DFT results

Compound; Space group; Functional; Electronic density of states near the Fermi level (within about 0.2 eV) [states/eV per atom]; Spin polarisation near the Fermi level [%]; Highest spin moment of any atom [Bohr magnetons]
VHfTaTe6; R3; rev-vdW-DF2; 0.531; 18.18; 1.566